{"formula": "tetragonal InGaPSb", "sg": "P4mm, tetragonal", "xc": "PET-OMAD-S (machine-learned potential)", "volume [Å³ per atom]": 24}
{"formula": "rhombohedral ordered Ga0.5Al0.5N", "sg": "R-3m, rhombohedral", "case": "+0.8% [0001] uniaxial strain", "xc": "PBEsol", "transverse speed of sound in a polycrystal [km/s]": 5.492, "elastic Debye temperature [K]": 871.9}